Computed values

Pd3V2O10 (space group #136)
functional: r2SCAN+rVV10
remark: the magnetic order is undecided
largest atom-resolved magnetic moment: 0.62 Bohr magnetons
magnetization: 0.00 T
Fermi-level spin polarization magnitude: 0.00 %
ferromagnetic stabilization energy relative to the lowest competing magnetic order: -3 meV per magnetic atom

FeCrTe5 (space group #58)
functional: r2SCAN+rVV10
largest atom-resolved magnetic moment: 3.05 Bohr magnetons
magnetization: 0.00 T
Fermi-level spin polarization magnitude: 0.00 %
ferromagnetic stabilization energy relative to the lowest competing magnetic order: -39 meV per magnetic atom

Sr2RuO5 (space group P4/mcc)
functional: r²SCAN
largest atom-resolved magnetic moment: 0.93 Bohr magnetons
magnetization: 0.00 T
Fermi-level spin polarization magnitude: 0.00 %
ferromagnetic stabilization energy relative to the lowest competing magnetic order: -33 meV per magnetic atom

Ba3IrO5 (space group #127)
functional: r²SCAN
remark: the magnetic order is undecided
largest atom-resolved magnetic moment: 0.46 Bohr magnetons
magnetization: 0.08 T
Fermi-level spin polarization magnitude: 66 %
ferromagnetic stabilization energy relative to the lowest competing magnetic order: 0.0 meV per magnetic atom

Ba2TiF6 (space group #4)
functional: r2SCAN+U
largest atom-resolved magnetic moment: 1.38 Bohr magnetons
magnetization: 0.00 T
ferromagnetic stabilization energy relative to the lowest competing magnetic order: -4 meV per magnetic atom

CuGeC (space group #143)
functional: r²SCAN
remark: the magnetic order is undecided
largest atom-resolved magnetic moment: 0.22 Bohr magnetons
magnetization: 0.01 T
Fermi-level spin polarization magnitude: 0.00 %

Ti2RuO5 (space group #31)
functional: r2SCAN+U
largest atom-resolved magnetic moment: 0.94 Bohr magnetons

Fe9BeAl17 (space group #107)
functional: r²SCAN
largest atom-resolved magnetic moment: 0.92 Bohr magnetons
magnetization: 0.00 T
Fermi-level spin polarization magnitude: 0.00 %
ferromagnetic stabilization energy relative to the lowest competing magnetic order: -14 meV per magnetic atom